1. orthorhombic SrCa3Zn2N4 (Amm2), -0.75% biaxial strain in the (001) plane: DFT (PBEsol) electron effective mass m* 1.26 m0
2. hexagonal Cs2Cd3As2Se (P6/mmm): DFT (PBE) V/N 61.9 Å³/atom